4H-silicon carbide (space group P6₃mc, no. 186), complex of an As atom occupying a Si lattice site and a Be atom occupying a Si lattice site, 4H polytype, charge 0, spin 1/2, on the hexagonal site of Si and the quasi-cubic site of Si, about C1 symmetry, nucleus: Si with 4 C at 1.86 to 1.90 Å, 1.86 Å from the atom with the most spin, the highest in isotropic coupling's size of 3 such / HSE (remark: the isotropic part lacks core polarization) / principal ²⁹Si hyperfine value (smallest in size) 26.8 MHz / principal ²⁹Si hyperfine value (middle in size) 28.9 MHz / principal ²⁹Si hyperfine value (largest in size) 30.7 MHz
c-silicon, complex of Ge on a lattice site and S on a lattice site, charge +1, spin 1/2, about C3v symmetry, nucleus: Si with 4 Si at 2.35 to 2.36 Å, 3.87 Å from the atom with the most spin, mean of 6 alike / HSE (remark: the isotropic part lacks core polarization) / principal ²⁹Si hyperfine value (smallest in size) -5.62 MHz / principal ²⁹Si hyperfine value (middle in size) -5.98 MHz / principal ²⁹Si hyperfine value (largest in size) -7.35 MHz
monoclinic zirconia, complex of a Nb atom occupying a Zr lattice site and a Si atom occupying a Zr lattice site, charge -1, spin 1, about C1 symmetry, nucleus: Si with 4 O at 1.65 to 1.69 Å, part of the defect, 3.6 Å from the atom with the most spin / HSE (remark: the isotropic part lacks core polarization) / principal ²⁹Si hyperfine value (smallest in size) -8.40 MHz / principal ²⁹Si hyperfine value (middle in size) -8.90 MHz / principal ²⁹Si hyperfine value (largest in size) -10.3 MHz
α-quartz SiO2 (space group P3221), Al on Si's site next to interstitial Li, charge -1, spin 1/2, about C1 symmetry, nucleus: Si with 4 O at 1.63 to 1.70 Å and 1 Li at 2.62 Å, 2.65 Å from the atom with the most spin / HSE (remark: this charge is never the stable one; the isotropic part lacks core polarization) / principal ²⁹Si hyperfine value (smallest in size) -85.8 MHz / principal ²⁹Si hyperfine value (middle in size) -86.7 MHz / principal ²⁹Si hyperfine value (largest in size) -125 MHz
beta-silicon nitride, complex of a B atom occupying a Si lattice site and antisite Si on the N sublattice, charge +1, spin 1/2, on the N site with 3 Si at a mean 1.73 Å, about C1 symmetry, nucleus: Si with 4 N at 1.72 to 1.75 Å, 4.04 Å from the atom with the most spin / HSE (remark: the isotropic part lacks core polarization) / principal ²⁹Si hyperfine value (smallest in size) -17.7 MHz / principal ²⁹Si hyperfine value (middle in size) -17.9 MHz / principal ²⁹Si hyperfine value (largest in size) -24.0 MHz
zircon-type ZrSiO₄, complex of the H interstitial and the H interstitial, charge +1, spin 1/2, about C1 symmetry, nucleus: Si with 4 O at 1.60 to 1.69 Å, 3.87 Å from the atom with the most spin / HSE (remark: this charge is never the stable one; the isotropic part lacks core polarization) / principal ²⁹Si hyperfine value (smallest in size) -7.18 MHz / principal ²⁹Si hyperfine value (middle in size) -7.24 MHz / principal ²⁹Si hyperfine value (largest in size) -8.68 MHz
hafnium silicate (space group I4₁/amd, no. 141), complex of a B atom occupying a Si lattice site and a F atom occupying an O lattice site, charge +1, spin 1/2, about Cs symmetry, nucleus: Si with 4 O at 1.62 to 1.63 Å, 3.2 Å from the atom with the most spin / HSE (remark: the isotropic part lacks core polarization) / principal ²⁹Si hyperfine value (smallest in size) 0.69 MHz / principal ²⁹Si hyperfine value (middle in size) 1.66 MHz / principal ²⁹Si hyperfine value (largest in size) 1.78 MHz
w-aluminum nitride, complex of a Si atom occupying an Al lattice site and a vacant N site, charge -3, spin 1/2, about Cs symmetry, nucleus: Si with 3 Al at 2.32 to 2.35 Å and 2 N at 2.65 to 2.66 Å, part of the defect and with the most spin / HSE (remark: the isotropic part lacks core polarization) / principal ²⁹Si hyperfine value (smallest in size) -869 MHz / principal ²⁹Si hyperfine value (middle in size) -873 MHz / principal ²⁹Si hyperfine value (largest in size) -961 MHz
ordered Hf₀.₅Zr₀.₅O₂ (space group Pc, no. 7), complex of a Si atom occupying a Hf lattice site and a Ta atom occupying a Hf lattice site, polar orthorhombic phase, Hf and Zr in alternate (001) planes, charge 0, spin 1/2, about C1 symmetry, nucleus: Si with 4 O at 1.64 to 1.69 Å, part of the defect, 4.16 Å from the atom with the most spin / HSE (remark: this charge is never the stable one; the isotropic part lacks core polarization) / principal ²⁹Si hyperfine value (smallest in size) 0.15 MHz / principal ²⁹Si hyperfine value (middle in size) 0.18 MHz / principal ²⁹Si hyperfine value (largest in size) -0.44 MHz
zinc-blende Si₀.₅Ge₀.₅ (space group F4̄3m, no. 216), Mn interstitial, an ordered alloy, charge 0, spin 3/2, about C3v symmetry, nucleus: Si with 4 Ge at 2.38 to 2.40 Å, 4.64 Å from the atom with the most spin, mean of 3 alike / HSE (remark: the ground state is unsure; the isotropic part lacks core polarization) / principal ²⁹Si hyperfine value (smallest in size) -2.96 MHz / principal ²⁹Si hyperfine value (middle in size) -3.22 MHz / principal ²⁹Si hyperfine value (largest in size) -4.31 MHz